With r2SCAN50, we obtain for Al2SSeTe (space group P1) a lowest photon energy hν with α ≥ 10 μm⁻¹ of 6.025 eV, a reflectance at 589 nm of 13.29 %, an optical constant n at 589 nm of 2.148, an extinction coefficient κ (λ = 589 nm) of 0.000, an optical constant n at 193 nm of 3.103 and an extinction coefficient κ (λ = 193 nm) of 0.384.
As measured, unstrained SnTe (rock salt, Fm-3m) has a refractive index of 6.5 (300 K). With r²SCAN, we obtain for rocksalt tin telluride (+1.5% [111] uniaxial strain, lateral dimensions fixed) a lowest photon energy hν with α ≥ 10 μm⁻¹ of 0.765 eV, a reflectance at 589 nm of 71.76 %, an optical constant n at 589 nm of 3.019, an extinction coefficient κ (λ = 589 nm) of 5.159, an optical constant n at 193 nm of 1.581 and an extinction coefficient κ (λ = 193 nm) of 1.635.